Calculated properties

Formula	Case	Functional	Remark	Minimum Si–N bond length [angstrom]	Length of the longest silicon–nitrogen bond [angstrom]	Si–N(ads) bond length [angstrom]
amorphous Si<sub>3</sub>N<sub>4</sub> surface with 4.3 NH<sub>2</sub> and 4.3 NH groups per nm²	surface Si atom (bonded to 3 N, and to N of the adsorbate; 1.3 Å below the adsorbate-free surface's top heavy atom) beside intact adsorbed ZrCp(NMe2)3, surface coverage 0.86 nm⁻²	r2SCAN+rVV10	one small patch, and a learned potential made the glass; the surface is metastable, as it has a lower form; partly dissociated, with a bond stretched by over 18%; a bond of the surface opens	1.71	1.77	1.81